crystal; symmetry; case; theory; remark; result
Tl2ZnF4(001); I4/mmm; film thickness 20.7 Å; WC; -; electron affinity χ 2.31 eV
ZrSi3O8; Cmmm; neutral O vacancy (next to 3 Si), periodic cell with 24 atoms; r2SCAN; -; "mean outward NN displacement Δr around the defect 0.025 Å; maximum change in position of a host atom 0.155 Å"
Mg5Rh4Ga2(001); P-1; film thickness 14.9 Å; r2SCAN+D3(BJ)-ATM+SOC; doubtful: it includes the strain energy of another functional's geometry; surface energy 1.87 J/m²
Pd2InGa(10-10); P6_3/mmc; film thickness 10.8 Å; optPBE-vdW; -; DOS near E_F (about ±0.2 eV) 0.369 states/eV per atom
La3Pt9ZnB2; P-3m1; C-on-B substitution, 1 out of 4; r2SCAN+SOC; -; DOS near E_F (about ±0.4 eV) 0.241 states/eV per atom
LaSO; Cmce; Cl-on-S substitution, doped with 12.5% chlorine; PBEsol; doubtful; "net spin magnetization integrated over the cell 0.111 μB; maximum local spin moment 0.043 μB"
CaTi2Ga4; I4/mmm; -; r2SCAN+SOC; doubtful: it includes the strain energy of another functional's geometry; formation energy per atom -0.49 eV/atom
LaNiGe; P6_3/mmc; -; PET-OMat-S (machine-learned potential); -; "Hill shear modulus 23.94 GPa; polycrystalline Young's modulus (Hill) 65.49 GPa; single-crystal elastic constant C11 124.6 GPa; single-crystal elastic constant C12 91.12 GPa; single-crystal elastic constant C13 55.99 GPa; single-crystal elastic constant C33 103.8 GPa"